When B4 C4 Sc1 Sr1 in P4/m, #83 (ε = -3% along [110], all other strain components zero) is calculated with PET-OMat-S (machine-learned potential), the E(ε) − E(0) is 14.96 meV atom⁻¹ and the σ (uniaxial, tension positive) is -15.35 GPa. We ran DFT-r2SCAN on ordered Si0.5Ge0.25Sn0.25 in P-4m2, #115 (-1% [001] uniaxial strain) and found that its E(ε) − E(0) is 0.743 meV atom⁻¹ and its σ (uniaxial, tension positive) is -0.961 GPa. When ordered In0.5Al0.5Sb in P-4m2, #115 (+0.5% (001) biaxial strain) is calculated with DFT-PBEsol, the E(ε) − E(0) is 0.329 meV atom⁻¹ and the avg. in-plane stress (+ = tension) is 0.334 GPa. We ran Tersoff (force field) on ordered Ge0.8Si0.2 in Imma, #74 (-3% equibiaxial strain in (010), other strain components zero) and found that its E(ε) − E(0) is 26.83 meV atom⁻¹ and its avg. in-plane stress (+ = tension) is -6.935 GPa. We ran PET-OMAD-S (machine-learned potential) on InGaO3 in Cm (+3% biaxial strain in the (100) plane, other dimensions held) and found that its E(ε) − E(0) is 22.32 meV atom⁻¹ and its avg. in-plane stress (+ = tension) is 9.191 GPa. We ran PET-OMat-S (machine-learned potential) on Cu3Al2 intermetallic in C2/m, #12 (+0.5% (001) biaxial strain) and found that its E(ε) − E(0) is 0.168 meV atom⁻¹ and its avg. in-plane stress (+ = tension) is 0.391 GPa. When AlH3 in Pnnm (-1% uniaxial strain along [100]) is calculated with vdW-DF, the E(ε) − E(0) is 0.228 meV atom⁻¹ and the σ (uniaxial, tension positive) is -0.722 GPa. When TaNb2VO10 in Pm (-1.5% biaxial strain in the (001) plane) is calculated with DFT-PBEsol, the E(ε) − E(0) is 5.245 meV atom⁻¹ and the avg. in-plane stress (+ = tension) is -4.102 GPa. We ran DFT-PBE on ordered InAs0.5Sb0.5 in P-4m2, #115 (-0.75% (100) biaxial strain) and found that its E(ε) − E(0) is 0.931 meV atom⁻¹ and its avg. in-plane stress (+ = tension) is -0.618 GPa. When Ta2NbW3 intermetallic in Cmmm, #65 (+2% equibiaxial strain in (001), other strain components zero) is calculated with PET-OMAD-S (machine-learned potential), the E(ε) − E(0) is 19.17 meV atom⁻¹ and the avg. in-plane stress (+ = tension) is 8.932 GPa. We ran PET-OMat-S (machine-learned potential) on Mo2GaC MAX phase in P63/mmc (-0.75% biaxial strain in the (0001) plane) and found that its E(ε) − E(0) is 1.099 meV atom⁻¹ and its avg. in-plane stress (+ = tension) is -1.752 GPa. We ran DFT-PBEsol on ordered In0.25Ga0.5Al0.25Sb in Pmm2, #25 (-2.4% (001) biaxial strain) and found that its E(ε) − E(0) is 8.855 meV atom⁻¹ and its avg. in-plane stress (+ = tension) is -1.983 GPa. We ran DFT-PBEsol on Zn2HfSnO6 in R3 (+1% uniaxial strain along [11-20]) and found that its E(ε) − E(0) is 0.735 meV atom⁻¹ and its σ (uniaxial, tension positive) is 2.222 GPa. When Fe5Co2MnNi2 intermetallic in P4/mmm, #123 (-3% [100] uniaxial strain) is calculated with MEAM (force field), the E(ε) − E(0) is 1.942 meV atom⁻¹ and the σ (uniaxial, tension positive) is -1.838 GPa. When face-centered cubic cobalt metal (+1.5% [111] uniaxial strain) is calculated with SevenNet-l3i5 (machine-learned potential), the E(ε) − E(0) is 1.987 meV atom⁻¹ and the σ (uniaxial, tension positive) is 3.959 GPa. When ordered Cd0.5Zn0.5O in P3m1, #156 (-0.75% (0001) biaxial strain) is calculated with DFT-PBE, the E(ε) − E(0) is 0.858 meV atom⁻¹ and the avg. in-plane stress (+ = tension) is -1.159 GPa. When germanium(II) sulfide (GeS) in R3m, #160 (+1.5% (0001) biaxial strain) is calculated with DFT-r2SCAN (remark: doubtful: it relaxed to a cell whose proportions differ from the given one's by over 8%), the E(ε) − E(0) is 2.092 meV atom⁻¹ and the avg. in-plane stress (+ = tension) is 1.154 GPa. We ran PBE+D3(BJ) on TiW2MoS8 in P3m1 (-3% uniaxial strain along [11-20]) and found that its E(ε) − E(0) is 10.94 meV atom⁻¹ and its σ (uniaxial, tension positive) is -6.789 GPa. We ran MACE-MPA-0 (machine-learned potential) on ordered InP0.5As0.5 in Cm, #8 (ε = +2% along [100], all other strain components zero) and found that its E(ε) − E(0) is 3.449 meV atom⁻¹ and its σ (uniaxial, tension positive) is 1.919 GPa. When the zirconium platinum sulfide ZrPtS4 in C2/m, #12 (+1.5% (100) biaxial strain) is calculated with optB88-vdW, the E(ε) − E(0) is 3.933 meV atom⁻¹ and the avg. in-plane stress (+ = tension) is 1.987 GPa. When MgZnO2 in P-4m2 (-3% biaxial strain in the (001) plane, other dimensions held) is calculated with SevenNet-l3i5+D3(BJ) (machine-learned potential), the E(ε) − E(0) is 19.54 meV atom⁻¹ and the avg. in-plane stress (+ = tension) is -9.214 GPa. When ordered Ba0.5Sr0.5Hf0.5Ti0.5O3 in F-43m, #216 (+3.6% equibiaxial strain in (110), other strain components zero) is calculated with PET-OMat-S (machine-learned potential), the E(ε) − E(0) is 32.25 meV atom⁻¹ and the avg. in-plane stress (+ = tension) is 8.912 GPa. We ran MACE-MPA-0+D3(BJ) (machine-learned potential) on the hafnium platinum selenide HfPtSe4 in P2/m, #10 (+0.5% [001] uniaxial strain) and found that its E(ε) − E(0) is 0.094 meV atom⁻¹ and its σ (uniaxial, tension positive) is 0.263 GPa. When disodium tellurite (Na2TeO3) in Pma2, #28 (-0.75% [100] uniaxial strain) is calculated with DFT-PBE (remark: doubtful: it includes the strain energy of another functional's geometry), the E(ε) − E(0) is 0.943 meV atom⁻¹.